Simulation summary

- perovskite CMgNi3: DFT (PBE) density of states within about 0.2 eV of the Fermi energy 0.868 states/eV per atom
- N2O3Zr3 (Cmcm), (001) in-plane biaxial strain of +2.4%, no out-of-plane cell relaxation: DFT (PBE) mean nearest-neighbour distance 2.152 Å, distance from oxygen to the closest atom in its first coordination shell 2.130 Å, maximum first-shell bond length around oxygen 2.369 Å
- As3Ga2In4N3 (Cm): DFT (PBEsol) calculated VBM–CBM gap 0.00 eV
- KYS2 (R-3m), -1.5% biaxial strain in the (0001) plane: DFT (PBE) frequency of the lowest Γ-point optical mode (negative values denote imaginary frequencies) 101.1 cm^-1, mean electronic dielectric constant ε∞ 4.824, long-wavelength index of refraction (isotropic average) 2.196, optical birefringence (extraordinary minus ordinary) -0.277
- NbSe4Sn, isolated sheet: PET-MAD-S 1.6 (machine-learned potential) E_form -0.63 eV/atom
- CdSSeSn (Pmc2_1), in the unit cell of SnGeSSe: HSE03 calculated VBM–CBM gap 0.00 eV
- GeO8SiW2 (Pmmm): DFT (PBE) maximum first-shell bond length around oxygen 2.017 Å
- GeO4Si (I-4m2), in the unit cell of ZrSiO4: DFT (r2SCAN) (remark: doubtful) directionally averaged hole effective mass (harmonic mean) 5.284 m₀